Computed values

Formula & Space group & System & Functional & Result \\
\hline
Bi$_3$SbTe$_6$ & - & substitutional Se on the Te site (SeTe) (site 3 of 6) in a sheet, 1 out of 12 & PBE & cell length a 4.374 Å; b lattice parameter 7.583 Å; thickness between the outermost atoms 7.553 Å; ⟨d$_{NN}$⟩ (dopant site, 6-fold coordination) 3.163 Å; per-atom area change ΔA/A$_0$ -1.003 % \\
ordered Ge$_{0.8}$Si$_{0.2}$ & C2/m & substitutional Al on the Ge site (AlGe) (site 2 of 4), 1 out of 24 & PBE & cell length a 6.996 Å; b lattice parameter 4.044 Å; lattice constant c 16.56 Å; ⟨d$_{NN}$⟩ (dopant site, 4-fold coordination) 2.475 Å; relative change in mean atomic volume 0.196 % \\